Simulation summary

r2SCAN meta-GGA gives a Zn atom (bonded to 4 O; 3.02 Å from the defect) at an O vacancy (charge +2; the missing O was bonded to 2 Ga and 1 Zn; nearest metals Ga at 2.2 Å, Zn at 2.3 Å, Ga at 2.6 Å, Zn at 3.0 Å and Ga at 3.3 Å) in low-density amorphous InGaZnO$_{4}$ (5.24 g/cm³) (remark: such values missed their lab check; a learned potential made the glass; the structure isn't a minimum in HSE06; includes a lasting rearrangement of the glass) a C_Q(⁶⁷Zn) of 17.0 MHz and an asymmetry parameter η of the electric field gradient tensor of 0.76.